Within PET-OMAD-S (machine-learned potential), MgSb2O6 (magnesium antimonate) (space group C2/m, No. 12) is found to have a compression modulus of 98 GPa. Within optB88-vdW, a (110)-oriented surface of LiGaS2 (lithium gallium sulfide) (space group I-42d, No. 122) (4.0 Å thin film) (remark: doubtful: it includes the strain energy of another functional's geometry) is found to have a specific surface energy of 0.51 J/m². Within rigid-ion Morse (force field), SnSiO4(010) (space group Cmmm, No. 65) (12.9 Å thin film) is found to have a specific surface energy of 1.94 J/m². A neutral Ca self-interstitial in SrCaSi (space group Pnma, No. 62) (periodic cell with 24 atoms) was studied in optB86b-vdW, where its calculated width of the largest electronic gap close to EF equals 0.432 eV and its calculated ε(lowest unoccupied) − ε(highest occupied) equals 0.000 eV.